## bare (0001) surface of α-Al2O3, surface Al atom (bonded to 3 O, and to As of the adsorbate; 0.2 Å above the adsorbate-free surface's top heavy atom) beside intact adsorbed AsH3, θ = 0.73 nm⁻²
r2SCAN+rVV10 results
bond length Al-O: 1.71 Å
bond length Al-As (to the adsorbate): 2.56 Å